PBEsol gives a two-dimensional crystal of BiInSb<sub>2</sub>Te<sub>6</sub> a theoretical band gap E<sub>g</sub> of 0.33 eV.

PBEsol predicts that alumina (space group C2/m) (at a pressure of 7.5 GPa) has a theoretical band gap E<sub>g</sub> of 4.86 eV. Experiment gives Al2O3 (θ, C2/m) at ambient pressure a band gap of 7.4 eV.

PBE predicts that wurtzite aluminum antimonide (applied [11-20]–[0001] shear of +1.5%) has a theoretical band gap E<sub>g</sub> of 1.01 eV. As measured, unstrained AlSb (zincblende, F-43m) has a band gap of 1.6 eV (0 K).

HSE06@PBE gives SrHfO<sub>2</sub> (space group R3m) a theoretical band gap E<sub>g</sub> of 0.93 eV.